{"formula": "YMn2B2", "sg": "I4/mmm", "xc": "DFT-PBEsol", "volume [Å^3/atom]": 11.5}
{"formula": "CoPdAs6(100) slab", "sg": "C2/m", "case": "8.4 Å thick", "xc": "SG4", "density of states within about 0.2 eV of the Fermi energy [states/eV per atom]": 0.267}
{"formula": "CaInGaF6", "sg": "P312", "case": "neutral interstitial H (H_i), 27-atom supercell", "xc": "DFT-HSE06", "largest displacement of a host atom [Å]": 2.030}
{"formula": "HfFeGa5", "sg": "P4/mmm", "xc": "AM05", "density of states within about 0.4 eV of the Fermi energy [states/eV per atom]": 0.397}
{"formula": "Au5Ag2In3(001) slab", "sg": "C2/c", "case": "10.3 Å thick", "xc": "DFT-HSE06", "remark": "doubtful: it includes the strain energy of another functional's geometry", "surface energy σ [J/m²]": 0.76}
{"formula": "InSbTe2(11-20) slab", "sg": "R3m", "case": "8.6 Å thick", "xc": "DFT-HSE06", "calculated band gap [eV]": 0.81}
{"formula": "HfNb3O6", "sg": "R-3", "case": "substitutional Br on the O site (BrO) (3-fold site), on 1 of 24 sublattice sites", "xc": "DFT-r2SCAN", "remark": "doubtful", "calculated maximum bandgap in the neighbourhood of the Fermi energy [eV]": 0.690}
{"formula": "Pt3Ag4", "sg": "R3", "case": "neutral Pt on the Ag site (PtAg) (site 1 of 2), 28-atom supercell", "xc": "DFT-HSE06", "density of states within about 0.4 eV of the Fermi energy [states/eV per atom]": 0.445}
{"formula": "Mg5Si3", "sg": "I4/mcm", "case": "substitutional Ag on the Mg site (AgMg) (5-fold site), on 1 of 40 sublattice sites", "xc": "DFT (LDA)", "remark": "doubtful: it includes the strain energy of another functional's geometry", "substitution energy [eV]": 0.33}
{"formula": "scheelite-type YVO4", "sg": "I4_1/a", "case": "substitutional Lu on the Y site (Lu_Y), on 1 of 8 sublattice sites", "xc": "DFT-HSE06", "remark": "doubtful: it includes the strain energy of another functional's geometry", "substitution energy [eV]": 0.39}
{"formula": "Ti4VN4", "sg": "I4/m", "case": "Mn substituting for V, 1 in 4", "xc": "PBEsol+DMFT", "maximum dynamically screened moment of a d shell in the paramagnetic state [μB]": 0.581, "instantaneous d-shell moment (maximum over sites) [μB]": 1.916}
{"formula": "SnC(11-20) slab", "sg": "R-3m", "case": "7.1 Å thick", "xc": "r²SCAN+rVV10", "work function Φ [eV]": 4.10}
{"formula": "NbNi", "sg": "P4/mmm", "xc": "optB88-vdW", "density of states within about 0.2 eV of the Fermi energy [states/eV per atom]": 0.894, "Fermi-surface average of vF [10⁵ m/s]": 4.536}
{"formula": "HfTa4Ir5", "sg": "P4/mmm", "xc": "DFT-r2SCAN", "volume [Å^3/atom]": 16.1}
{"formula": "Ni2SeTe2", "sg": "P-1", "xc": "r²SCAN+rVV10", "density of states within about 0.2 eV of the Fermi energy [states/eV per atom]": 0.600}
{"formula": "Sr2CrNbO6", "sg": "C2/m", "case": "neutral O interstitial (O_i), 30-atom supercell", "xc": "r²SCAN+rVV10", "remark": "not the ground state", "M_tot per cell [μB]": 9, "maximum atom-resolved spin moment [μB]": 2.470}
{"formula": "Ba2TaN3", "sg": "C2/c", "case": "(001) surface, 19.7 Å film", "xc": "HSE12s", "remark": "doubtful: it includes the strain energy of another functional's geometry", "surface energy σ [J/m²]": 0.71}
{"formula": "YRu2GeSi(100) slab", "sg": "I4mm", "case": "6.2 Å thick", "xc": "optB88-vdW", "work function Φ [eV]": 4.56}
{"formula": "MgCdZnO3", "sg": "P63mc", "xc": "RS-DDH", "calculated maximum bandgap in the neighbourhood of the Fermi energy [eV]": 2.694, "calculated occupied-unoccupied gap [eV]": 2.694}
{"formula": "NiAl7", "sg": "Fm-3m", "case": "substitutional Sn on the Al site (SnAl) (next to 12 Al), on 1 of 28 sublattice sites", "xc": "r²SCAN+SOC", "substitution energy [eV]": 1.46}
{"formula": "Pb6SSe3Te2", "sg": "Pmm2", "case": "substitutional Au on the Pb site (AuPb) (site 1 of 6), on 1 of 24 sublattice sites", "xc": "DFT-PBEsol", "remark": "doubtful", "substitution energy [eV]": 1.56}
{"formula": "CrAl", "case": "film, in (110) orientation,, ca. 11 Å thick, outermost aluminum exchanged for gallium", "xc": "DFT-r2SCAN", "remark": "doubtful", "total magnetic moment per atom [μB per atom]": 0.26}
{"formula": "Cu4Al7NiO16", "sg": "C222_1", "case": "intermediate defect pair", "xc": "DFT-r2SCAN", "remark": "doubtful", "density of states within about 0.4 eV of the Fermi energy [states/eV per atom]": 0.211, "spin polarization P close to the Fermi level [%]": -95.99, "M_tot per cell [μB]": 6, "maximum atom-resolved spin moment [μB]": 0.792}
{"formula": "Co4Pd3Pt", "sg": "Cm", "xc": "DFT-PBEsol", "density of states within about 0.4 eV of the Fermi energy [states/eV per atom]": 1.051, "spin polarization P close to the Fermi level [%]": -69.55, "maximum atom-resolved spin moment [μB]": 1.898}
{"formula": "CdHgSSe(11-20) slab", "sg": "P3m1", "case": "10.6 Å thick", "xc": "DFT-HSE06", "E_vac − E_CBM [eV]": 4.30}
{"formula": "BaAl2O4", "sg": "P21/m", "xc": "DFT-HSE06", "average nearest-neighbor distance around Ba (CN = 7) [Å]": 2.672}
{"formula": "Sc4TiIr5(101) slab", "sg": "P4/mmm", "case": "12.2 Å thick", "xc": "DFT (LDA)", "density of states within about 0.2 eV of the Fermi energy [states/eV per atom]": 0.572}
{"formula": "TiCoSi", "sg": "P31m", "case": "substitutional Rh on the Ti site (RhTi), on 1 of 9 sublattice sites", "xc": "DFT-r2SCAN", "density of states within about 0.4 eV of the Fermi energy [states/eV per atom]": 0.634}
{"formula": "Cs2MgSnTe4", "sg": "I-42m", "xc": "DFT-HSE06", "calculated smallest direct gap [eV]": 2.295}
{"formula": "shcherbinaite (V2O5)", "case": "substitutional H on the O site (H_O) (1-fold site), 5% H doping", "xc": "PBEsol+DMFT", "maximum dynamically screened moment of a d shell in the paramagnetic state [μB]": 0.689, "instantaneous d-shell moment (maximum over sites) [μB]": 1.598}
{"formula": "Ti5CN4(001) slab", "sg": "I4/mmm", "case": "10.6 Å thick", "xc": "DFT-r2SCAN", "surface energy σ [J/m²]": 1.58}
{"formula": "MgLaRhSi2", "sg": "I-4m2", "xc": "DFT-HSE06", "calculated band gap [eV]": 0.00}